First-principles data

Compound  System  Method  Remark  Result
solute Ru atom at the (111) pure twist boundary (Σ7 CSL) in fcc Cu  areal solute density 1/1.16 nm⁻²  DFT-r2SCAN  only its sign was checked against measurements  change in ideal work of separation per segregant atom, Rice-Wang thermodynamic model, segregant at its most favourable site on either fracture surface (negative if embrittling) 0.09 eV; change in work of separation per unit area (solute at its most stable site on either fracture surface) 0.01 J/m²
Ar at the Σ7 (321)[-111] symmetric tilt grain boundary in bcc Mo  one solute atom per 0.93 nm²  DFT-PBEsol  only its sign in r2SCAN was checked against measurements  Rice-Wang embrittlement energy per solute atom, signed negative for embrittlers and positive for cohesion enhancers, solute not redistributed after cleavage -4.44 eV